Task: estimate the ωB97X-D3(BJ) result for the reactant complex of the gas-phase abstraction W((CH3)3CN)2(N(CH3)2)2 + H → W((CH3)3CN)2(CH3NCH2)(N(CH3)2) + H2 (spin-1/2 state).
Answer: r_C–H (bond cleaved in the reaction) 1.11 Å, MBO(C–H) for the bond broken during the reaction 0.93, H–H distance (bond formed in the reaction) 2.85 Å and Mayer bond index for the H-H bond formed by the reaction 0.00

Q: What does ωB97X-D3(BJ) give for the transition state of the gas-phase abstraction Ru(acac)3 + CH3 → Ru(CH3C(O)CHC(CH2)O)(acac)2 + CH4 (triplet path; acac: acetylacetonate)?
A: The bond-breaking C···H distance is 1.29 Å, the Mayer bond order of the scissile carbon–hydrogen bond is 0.56, the d(C–H) of the forming bond is 1.41 Å and the C–H Mayer bond order (forming bond) is 0.49.

Task: estimate the ωB97X-D3(BJ) result for the initial complex [Al(N(CH3)2)3, H] of the gas-phase abstraction channel giving Al(CH3NCH2)(N(CH3)2)2 + H2 (spin-1/2 state).
Answer: r_C–H (bond cleaved in the reaction) 1.10 Å, MBO(C–H) for the bond broken during the reaction 0.95, H–H distance (bond formed in the reaction) 2.65 Å and Mayer bond index for the H-H bond formed by the reaction 0.00

Task: estimate the ωB97X-D3(BJ) result for the gas-phase abstraction Ru(C2H5)Cp(CO)2 + O → Ru(C2H4)Cp(CO)2 + OH.
Answer: internuclear separation of the reacting C–H bond in the first reactant 1.10 Å, MBO of the reacting C–H bond in reactant 1 0.97, Hirshfeld charge of Ru in the first reactant 0.33 e and first-reactant Hirshfeld net charge on the reacting C -0.14 e

Q: What does ωB97X-D3(BJ) give for an intermediate of the gas-phase oxidative addition MoHCp(CO)2 + CH4 → MoH2(CH3)Cp(CO)2 (off-pathway species, S = 0, with both reactant-side and product-side bonds)?
A: The r_C–H (bond cleaved in the reaction) is 1.12 Å, the MBO(C–H) for the bond broken during the reaction is 0.85, the distance between the Mo and C atoms that become bonded in the reaction is 2.68 Å, the molybdenum-carbon bond order from Mayer analysis for the bond that the reaction forms is 0.23, the distance between the Mo and H atoms that become bonded in the reaction is 2.10 Å and the molybdenum-hydrogen bond order from Mayer analysis for the bond that the reaction forms is 0.11.

Task: estimate the ωB97X-D3(BJ) result for the reactant complex of the gas-phase abstraction Pt(CH3)2(cod) + Br → Pt(cyclo[CH2CH2CHCHCH2CHCHCH])(CH3)2 + HBr (doublet; cod: 1,5-cyclooctadiene).
Answer: r_C–H (bond cleaved in the reaction) 1.10 Å, MBO(C–H) for the bond broken during the reaction 0.93, distance between the Br and H atoms that become bonded in the reaction 2.84 Å and bromine-hydrogen bond order from Mayer analysis for the bond that the reaction forms 0.00

Q: What does ωB97X-D3(BJ) give for the transition state of the gas-phase abstraction W((CH3)3CN)2(N(CH3)2)2 + H → W(CH3C(CH2)(CH3)N)((CH3)3CN)(N(CH3)2)2 + H2 (doublet pathway)?
A: The bond-breaking C···H distance is 1.41 Å, the Mayer bond order of the scissile carbon–hydrogen bond is 0.42, the r_H–H (bond being formed) is 0.92 Å and the H-H Mayer bond order (forming bond) is 0.57.

Q: What does ωB97X-D3(BJ) give for the gas-phase abstraction Mo(PhMe)2 + CH3 → Mo(cyclo[C(CH2)CHCHCHCHCH])(PhMe) + CH4?
A: The internuclear separation of the reacting C–H bond in the first reactant is 1.10 Å, the MBO of the reacting C–H bond in reactant 1 is 0.96, the Hirshfeld charge of Mo in the first reactant is 0.24 e and the first-reactant Hirshfeld net charge on the reacting C is -0.11 e.

Q: What does ωB97X-D3(BJ) give for the reactant complex of the gas-phase abstraction Ru(acac)2(CO)2 + OH → Ru(CH3C(O)CHC(CH2)O)(acac)(CO)2 + H2O (doublet; acac: acetylacetonate)?
A: The r_C–H (bond cleaved in the reaction) is 1.10 Å, the MBO(C–H) for the bond broken during the reaction is 0.95, the distance between the O and H atoms that become bonded in the reaction is 2.83 Å and the oxygen-hydrogen bond order from Mayer analysis for the bond that the reaction forms is 0.00.

Task: estimate the ωB97X-D3(BJ) result for the gas-phase abstraction Co(EtCp)2 + CH3 → Co(cyclo[C(CHCH3)CHCHCHCH])(EtCp) + CH4.
Answer: internuclear separation of the reacting C–H bond in the first reactant 1.10 Å, MBO of the reacting C–H bond in reactant 1 0.94, Hirshfeld charge of Co in the first reactant 0.11 e and first-reactant Hirshfeld net charge on the reacting C -0.07 e

Q: What does ωB97X-D3(BJ) give for the gas-phase abstraction reaction of Cl atoms with Pt(CH3)2(CO)2 to give Pt(CH2)(CH3)(CO)2 and HCl?
A: The internuclear separation of the reacting C–H bond in the first reactant is 1.10 Å, the MBO of the reacting C–H bond in reactant 1 is 0.95, the Hirshfeld charge of Pt in the first reactant is 0.27 e and the first-reactant Hirshfeld net charge on the reacting C is -0.26 e.

Task: estimate the ωB97X-D3(BJ) result for the gas-phase abstraction reaction of F atoms with Al(CH3)2Cl to give Al(CH2)(CH3)Cl and HF.
Answer: internuclear separation of the reacting C–H bond in the first reactant 1.10 Å, MBO of the reacting C–H bond in reactant 1 0.93, Hirshfeld charge of Al in the first reactant 0.58 e and first-reactant Hirshfeld net charge on the reacting C -0.31 e

Task: estimate the ωB97X-D3(BJ) result for the homogeneous gas-phase abstraction Rh(η5-C5H4Et)(CO)2 + OH → Rh(cyclo[C(CH2CH2)CHCHCHCH])(CO)2 + H2O.
Answer: internuclear separation of the reacting C–H bond in the first reactant 1.10 Å, MBO of the reacting C–H bond in reactant 1 0.97, Hirshfeld charge of Rh in the first reactant 0.21 e and first-reactant Hirshfeld net charge on the reacting C -0.12 e

Q: What does ωB97X-D3(BJ) give for the gas-phase abstraction B(CH3)3 + CF3 → B(CH2)(CH3)2 + CHF3?
A: The internuclear separation of the reacting C–H bond in the first reactant is 1.11 Å, the MBO of the reacting C–H bond in reactant 1 is 0.91 and the first-reactant Hirshfeld net charge on the reacting C is -0.22 e.

Task: estimate the ωB97X-D3(BJ) result for the gas-phase abstraction Cu(P(CH3)3)(acac) + NH2 → Cu(P(CH2)(CH3)2)(acac) + NH3 (acac: acetylacetonate).
Answer: internuclear separation of the reacting C–H bond in the first reactant 1.10 Å, MBO of the reacting C–H bond in reactant 1 0.94, Hirshfeld charge of Cu in the first reactant 0.29 e and first-reactant Hirshfeld net charge on the reacting C -0.17 e

Task: estimate the ωB97X-D3(BJ) result for the transition state of the gas-phase abstraction Cu(Me-amd) + H → Cu(CH3NC(CH2)NCH3) + H2 (doublet path; Me-amd: N,N'-dimethylacetamidinate).
Answer: bond-breaking C···H distance 1.34 Å, Mayer bond order of the scissile carbon–hydrogen bond 0.49, r_H–H (bond being formed) 0.95 Å and H-H Mayer bond order (forming bond) 0.51